Within DFT-r2SCAN, Hf_La in bixbyite lanthanum(III) oxide (at the 8a Wyckoff position with 6 O nearest neighbours, average distance 2.45 Å) is found to have a hafnium Bader net charge at a total defect charge of +1 of 2.70 e.
a short-circuited metal-insulator-metal stack (metal: Mo(110), insulator: wurtzite Al0.67Sc0.33N(0001)) (8 cation planes thick, ordered alloy with zigzag chains of the rarer cation, bcc Mo strained to fit the film, abrupt single-domain model, with Al in place of the metal of the electrode's first plane at its top interface, polarized toward the top interface) was studied in LDA on r²SCAN+rVV10 geometries (remark: the same calculation in HSE06 missed its lab check; an electrode reconstructed), where its Φ_n (P pointing away from the interface) equals 0.79 eV, its n-type Schottky barrier with polarisation pointing towards the interface equals 1.02 eV, its p-type Schottky barrier with polarisation pointing away from the interface equals 2.03 eV and its p-type Schottky barrier with polarisation pointing towards the interface equals 1.79 eV.
Pb_Ge in zinc-blende Ge0.5Si0.5 (ordered structure, neutral charge state) was studied in PBEsol (partly with r²SCAN force constants) + T-matrix (remark: not checked against measurements; the real, disordered material conducts heat much less well), where its minimum resonant phonon-scattering frequency, sharp or broad, from the phase shifts δ(ω) equals 1.7 THz.
Within DFT-r2SCAN, an In atom (bonded to 6 O; 3.83 Å from the defect) at an O vacancy with one H 2.8 Å away (charge -1; as H on metal; the missing O was bonded to 3 In; the metals nearest to the vacant site are In at 1.9 Å, In at 2.0 Å, In at 2.5 Å, In at 3.1 Å and In at 3.2 Å) in non-crystalline In–Ga–Zn oxide with [In]:[Ga]:[Zn] = 4:2:3 (remark: not checked against measurements; a learned potential made the glass; metals trap two of the electrons, and in HSE06 such forms are almost never as stable as charge +1; without the cell's charged background, about 0.2 eV higher per unit of positive charge; with the core hole its sign may differ) is found to have an initial-state contribution to the In 1s binding energy shift from the average over In atoms in the defect-free film of 0.04 eV and an In 1s binding energy shift in the initial-state approximation, relative to the same atom without the defect of -0.07 eV.
Within DFT-HSE06, Ag_Si in 3C-carborundum (spin-polarized, total moment 2 μB at charge state -1 and 1 μB at charge state -2) (remark: the spin is unsure; such energies were too low in their lab check) is found to have a vertical absorption energy for exciting an electron from the defect at charge -2 to the conduction band of 0.42 eV and a vertical optical emission energy, defect to valence band, charge -2 before capture of 1.80 eV.
Within r²SCAN+rVV10, an adsorbed tungsten cluster of 6 atoms on clean NiAl(110) (minimum-energy piled-up or vertical arrangement) is found to have a shortest W-W distance in the cluster of 2.45 Å, a nearest-neighbour distance to surface Ni of 2.47 Å, a Q_Bader of the cluster of -0.48 e, a Hirshfeld net spin population N↑ − N↓ of the cluster of 0.0 Bohr magnetons and a cluster adhesion energy referenced to the unrelaxed gas-phase cluster in its supported shape (positive means bound) of 14.14 eV.
Within harmonic transition-state theory on rev-vdW-DF2, the surface reaction CH3CCHNCH3* → CH3NCHCCH2* + H* over θ-CuAl2(101) (Al/Cu termination) (remark: this method missed its lab check on barriers) is found to have a 300 °C reverse rate constant per site at unit coverages, log10(k/s⁻¹) of 3.0.
CH3CH2I* → CH3CHI* + H* on Ru(0001) precovered with 5.9 CH3/nm² (cell cross-section 1.02 nm^2) was studied in harmonic transition-state theory on RPBE//rev-vdW-DF2 (remark: the barrier may be too high, as the path starts above the reactants' lowest state; any barrier to entering the layer is left out), where its common logarithm of the reaction probability per surface collision from the gas phase at 300 °C, layer blocking not included equals -17.1.
the wet-etch step in which aqueous F⁻ with NH4⁺ cleaves the Si-Si bond of Si(SiH3)3-SiH3 (cluster model of Si) (3 extra explicit H2O, [preassociated etchant] = 1 M, direct route, no adduct) was studied in ωB97M-V/C-PCM//B3LYP-D4 (remark: this method missed its lab check), where its reactant-complex free energy at 25 °C, referenced to the free reactants equals 39.7 kJ/mol, its ΔG(INT) relative to isolated reactants (bond cleaved, new group on central atom, T = 25 °C) equals 119.2 kJ/mol, its Gibbs free energy change from the isolated reactants to the second transition state (hydrogen transfer) at 25 °C equals 133.4 kJ/mol and its Gibbs energy ΔG of the post-reactive complex relative to the reactants at infinite separation (25 °C) equals 3.9 kJ/mol.
The etch step (*Ge)2(*GeH)Ge• + CH3Cl(g) → (*Ge)2(*GeH)GeCl + CH3(g) (the dangling bond taking Cl from CH3Cl) on hydrogen-passivated Ge(100)-2×1 surface with one hydrogen atom on each dimer atom (supercell cross-section 1.28 nm²) was studied in r²SCAN+rVV10 (remark: its k-points omit Γ, so the gap may be too wide), where its lowest unoccupied energy level of the slab relative to vacuum after the reaction step and removal of any gaseous product equals -3.83 eV.
Zr on Si's site next to interstitial Li in alpha-quartz SiO2 (space group P3221) (net spin 0 μB at charge +1 and 1 μB at charge 0) was studied in DD-r²SCAN + one-dimensional multiphonon theory with HSE06 coupling (remark: from an extrapolated curve; depends on where the coupling is taken; such values missed their lab check badly, and real capture can be far faster), where its direct nonradiative multiphonon electron capture cross section at room temperature, initial charge state +1 equals 1.7e-16 cm².
Within r²SCAN on r²SCAN+rVV10 geometries, a surface Cu atom (bonded to 9 Cu, and to Br of the adsorbate; level with the adsorbate-free surface's top heavy atom; one of 9 alike) beside reacted SbBr3 (split into Sb (on Cu) and 3 × Br (on Cu)) on pristine copper (111) substrate (θ = 1.14 nm⁻²) (remark: other products may be lower) is found to have a Bader charge on Cu in the ground state of 0.11 e, an atoms-in-molecules (AIM) charge on Cu with the core vacancy present and its charge counted of 0.62 e and an initial-state Cu 2p3/2 CLS range over like atoms (max − min) of 0.09 eV.
the transfer of one hydrogen atom from H2O* to the surface, leaving OH*, on Mo(110) initially covered with 2.3 EtCp groups/nm² (cell cross-section 1.75 nm^2) was studied in harmonic transition-state theory on RPBE//rev-vdW-DF2 (remark: the reactant is unbound in this method, so this means little), where its log10 of the rate constant of the forward reaction in s⁻¹ at 200 °C equals 10.7, its log10 of the rate constant of the forward reaction in s⁻¹ at 300 °C equals 11.1 and its log10 of the rate constant of the forward reaction in s⁻¹ at 400 °C equals 11.4.
A C atom (bonded to 3 H and Si; one of 3 alike) of intact adsorbed SiMe3(OH) on pristine iridium (111) substrate (θ = 0.98 nm⁻²) was studied in r²SCAN ΔSCF on r²SCAN+rVV10 geometries (remark: its lab check passed, but had no case like this), where its C 1s core-level binding energy relative to E_F (calibrated against one experimental peak) equals 283.74 eV.
Cd on Ga's site next to O on N's site in wurtzite GaN (space group P63mc) (charge 0) was studied in DFT-r2SCAN, where its mean Bader charge per atom for 3 Ga atoms lying 2.5 Å from the defect center equals 1.66 e, its mean Bader charge per atom for 3 N atoms lying 2.7 Å from the defect center equals -1.58 e, its QTAIM charge of a single N atom 3.0 Å away from the defect centre equals -1.61 e, its mean Bader charge per atom for 2 N atoms lying 3.3 Å from the defect center equals -1.61 e, its mean Bader charge per atom for 2 N atoms lying 3.7 Å from the defect center equals -1.62 e and its mean Bader charge per atom for 2 N atoms lying 4.0 Å from the defect center equals -1.61 e.
An ordered monolayer of the silanetriol C6H8O3Si (O-H* + R-Si(OH)3 → O-Si(OH)2R* + H2O, R = phenyl) on hydroxylated monoclinic ZrO2(-111), with 4.5 bridging OH per nm² (2.25 molecules per nm², 1 per cell) was studied in optB88-vdW on rev-vdW-DF2 geometries (remark: this kind of calculation missed its lab check; such changes were mostly too negative; the silanes aren't cross-linked; protons moved, so the layer isn't quite the equation's product; includes a rearrangement of the surface), where its work function shift ΔΦ on coating (vacuum-level step, excluding band bending) equals -0.62 eV.
SiH3CH3(a) → CH3(a) + SiH3(a) on Si-terminated NbSi2(10-12) with 7.8 adsorbed CH3O per nm² (cell cross-section 1.53 nm^2) was studied in optB88-vdW//rev-vdW-DF2 (remark: not checked against measurements; the surface itself rearranges; an adsorbed state may be short-lived; the layer rearranges into a higher form than its reference, and a lower one may exist), where its reaction energy with each species adsorbed separately equals 0.98 eV.
A Ga atom (neighbours O at 1.85, 1.89 and 1.93 Å; H at 2.03 Å; nearest metal Zn at 2.95 Å; 1.92 Å from the defect) with the most spin in its sphere at an O vacancy holding one H (charge 0; as H on metal; the missing O was bonded to 3 Ga; nearest metals Ga at 1.9 Å, Ga at 2.0 Å, Ga at 2.4 Å, Zn at 2.9 Å and Zn at 3.4 Å) in amorphous Ga-Zn mixed oxide with a molar Ga-to-Zn ratio of 1:1 was studied in DFT-r2SCAN (remark: not checked against measurements; a learned potential made the glass; it may ionize in a larger cell; this method's Ga and In couplings were 30 to 70% too small in two measured radicals; the isotropic part lacks core polarization; this form is never the stable one in HSE06), where its a_iso for ⁶⁹Ga equals 3160 MHz, its smallest-magnitude principal component of the ⁶⁹Ga HFC tensor equals 3106 MHz, its ⁶⁹Ga hyperfine principal value (intermediate in magnitude) equals 3107 MHz and its largest-magnitude principal value of the ⁶⁹Ga hyperfine tensor equals 3265 MHz.
W interstitial in a-GeS2 (in the 0 charge state, mean over the most stable site of each cell) was studied in DFT-r2SCAN (remark: not checked against measurements; a learned potential made the glass; the guest binds to a flaw of the glass in some cells), where its incorporation energy with respect to bulk W equals -1.19 eV and its solution energy relative to an isolated W atom equals -9.12 eV.
near-interface trivalent silicon (two Si back bonds, one O back bond), HfO2 on Si(001) (0.4 Å into the Si from interface 1, the upper (001) face of Si against HfO2, total charge 0, reaction: Si-H + H2O → Si-OH + H2) was studied in RPBE + transition-state theory with a kT/h prefactor (remark: one path at one site in one model; more than one step, with one saddle converged; the reactants have a lower arrangement; the start differs between HSE06 and r2SCAN; not checked against measurements), where its order of magnitude, log10(k/s⁻¹), of the forward rate with zero-point vibrational energy correction at 125 °C equals 0.3 and its order of magnitude, log10(k/s⁻¹), of the forward rate with zero-point vibrational energy correction at 400 °C equals 5.7.
Within PBEsol ΔSCF on r²SCAN+rVV10 geometries, a surface O atom (bonded to 3 Hf, and to Si of the adsorbate; 0.9 Å below the adsorbate-free surface's top heavy atom) beside intact adsorbed SiBr4 on monoclinic HfO2(-111) hydroxylated to 2.3 bridged and 2.3 terminal OH groups/nm² (θ = 0.76 nm⁻²) (remark: its lab check passed, but had no case like this; partly dissociated, with a bond stretched by over 18%; at best metastable, as a reacted form is lower) is found to have an E_B(O 1s) (adsorbate-free surface E_vac = 0, calibrated to one experimental line) of 536.06 eV and a ΔBE(O 1s) vs. the substrate peak of 0.71 eV.
Within HISS, interstitial O in amorphous InGaZnO4 of low density (5.24 g/cm³) (at a site where it rests at charge 0 as a peroxide ion, with O bonded to Ga at 1.93 Å, Zn at 2.25 Å, In at 2.48 Å, and O bonded to Zn at 2.11 Å, In at 2.15 Å, Zn at 2.38 Å) (remark: a learned potential made the glass; not checked against measurements, and a related check on crystals missed; a single hole may be bound too weakly; one site in one model; includes a lasting rearrangement of the glass; a lower form of another sort isn't counted) is found to have an effective U parameter (correlation energy) of -1.13 eV.
Within r²SCAN+rVV10, the band of the Si-Si stretch of SiH3 bonded to Si (one mode per cell) at the reacting site after the step Si2H6(g) → Si2H5* + H* (at the two atoms of one dimer (bare Si and bare C)) on bare Si(001) slab with the (2×1) reconstruction (supercell cross-section 2.4 nm²) (remark: not checked against measurements; the product may have lower forms) is found to have an absolute IR intensity A per cell (E-field perpendicular to the surface) of 2.6 km/mol.
Within DFT-PBEsol, polar orthorhombic (Pca21) ZrO2 with Sr on 6.25% of the cation sites and W on 6.25% of the cation sites (stress-free, one quasi-random Zr28Sr2W2O64 cell, uniform polarization reversal with the polar and spacer layers swapping roles) (remark: the same calculation in r2SCAN+rVV10 missed its lab check; real films switch at far lower fields) is found to have a forward intrinsic coercive field (maximum-slope estimate from the switching path) of 5.2 MV/cm and a theoretical intrinsic coercivity from the steepest slope of the polarization-reversal path, backward of 8.0 MV/cm.
a bilayer of ZrSSe (Se-Zr-S from the bottom) on ZrSSe (S-Zr-Se from the bottom) midway between AbC AbC and AbC BcA stacking (sites lettered from the bottom, anions in capitals) was studied in DFT (LDA) (remark: not checked against measurements), where its bilayer energy minus that of the AbC AbC stacking sequence equals 45.05 meV per unit cell and its vertical separation between the closest atomic planes of neighboring layers equals 3.016 Å.
Within ωB97M-V/SMD//B3LYP-D4, the intermediate in the aqueous cleavage of the Si-O bond of Si(OH)2-O in the ring Si(OH)2O(SiH2O)4 (a cluster model of SiO2) by F⁻ with NH4⁺ (3 further explicit waters, etchant at 1 mol/L, its parts already together, associative path; at this point: adduct) is found to have a Si-O WBO (bond to leaving group) of 0.53, a partial charge on the central Si from IAO population analysis of 1.89 e, a leaving O atom charge (IAO) of -1.02 e and a Si–F Wiberg index for the newly created bond of 0.48.
the aqueous-phase oxidation of Ge(SiH3)2(OH)-SiH3 (a model cluster for SiGe) with H2O2 at the Ge-Si bond (3 additional explicit water molecules, 1 M etchant, stepwise oxidation) was studied in r²SCAN-D4/SMD//B3LYP-D4 (remark: this method missed its lab check; in ωB97M-V/SMD it lies below a neighboring minimum, so is no barrier from that side), where its first transition-state Gibbs energy referenced to infinitely separated reactants (silicon–oxygen bond formation and 2 hydrogen transfers, 25 °C) equals 59.1 kJ/mol and its Gibbs free energy change from the isolated reactants to the second transition state (hydrogen transfer) at 25 °C equals 59.6 kJ/mol.
Within r²SCAN+rVV10//rev-vdW-DF2, the reaction ScCp2Cl* → ScCp2* + Cl* on Al/Sc-terminated Al3Sc(111) precovered with 2.5 (Cp) per nm² (cell cross-section 2.03 nm^2) (remark: the same calculation in rev-vdW-DF2 missed its lab check on clean surfaces' barriers; the surface itself rearranges) is found to have a change in apparent activation energy relative to the clean surface, both measured from the gas phase of 1.00 eV.
Within DFT-r2SCAN, vacancy-assisted diffusion of substitutional Pd on Ti sites in alpha-titanium (space group P63/mmc) (path: the lowest for long-range travel within one plane) (remark: a rival form or path lies close; the same calculation in PBEsol missed its lab check) is found to have a ΔP_min, lowest principal value of the transition-state elastic dipole tensor less the orientational average of the ground-state one (P > 0 for expansion) of -2.8 eV, a middle principal value of the elastic dipole difference between the transition state and the orientational average of the ground state, positive for expansion of -1.4 eV and a highest principal value of the activation elastic dipole tensor (saddle point minus orientation-averaged ground state, positive for expansion) of 4.0 eV.
Within DFT-PBEsol, antisite mixing between the sublattices of trinickel aluminide (space group Pm-3m) (degree of long-range order 0.74 on a scale from 0 (random) to 1 (ordered), ferromagnetic initial guess) is found to have a density of 7.70 g/cm3 and a volume dilatation referred to a perfect lattice of as many sites (uncertain by no less than 0.5 percentage points) of 0.8 %.
α-Ga2O3 (R-3c) with a 6.25% Zr fraction on the Ga sublattice (2.6×10²¹ cm⁻³) (periodic neutral impurities, r2SCAN lattice of the undoped host, spin-orbit coupling neglected) was studied in LAK on r²SCAN geometries (remark: not checked against measurements; dopant states pin the Fermi level, so the carrier count is an estimate), where its doping-induced shift of the lowest VBM-derived level equals -0.269 eV, its spectral weight of the lowest VBM-derived level equals 7 %, its doping-induced shift of the second-lowest VBM-derived level equals -0.114 eV and its SW of the 2nd-lowest VBM sublevel equals 84 %.
the reaction Si3H8* → SiH3SiHSiH3* + H* on Ni-terminated δ-Ni2Si(100) (axes b < a < c) precovered with 5.7 CO per nm² (cell cross-section 1.05 nm^2) was studied in r²SCAN+rVV10//rev-vdW-DF2 (remark: the same calculation in rev-vdW-DF2 missed its lab check on clean surfaces' barriers), where its transition-state energy relative to the gas-phase reactant equals -1.21 eV and its change in apparent activation energy relative to the clean surface, both measured from the gas phase equals 2.21 eV.